First-principles data

Within HSE06 hybrid DFT, Se_P (site 3 of 7) in orthorhombic In4GaAl2P7 [Imm2, no. 44] (1/14 substitution) (remark: doubtful: it includes the strain energy of another functional's geometry) is found to have a substitution energy E_sub of 0.66 eV.